Calculations on N3SeS4Cl5 (space group P2_1/c, no. 14) with r2SCAN+rVV10 yield a magnetic moment of 0.00 μB per atom.

With r2SCAN+rVV10, we obtain for Rb2ZrBr6 (space group Fm-3m) a magnetic moment of 0.00 μB per atom.

Calculations on Na2AuAs (space group Cmcm, no. 63) with r2SCAN meta-GGA yield a magnetic moment of 0.00 μB per atom.

Calculations on Zr6FeSn2 (space group P-62m, no. 189) with DFT (PBEsol) yield a magnetic moment of 0.00 μB per atom.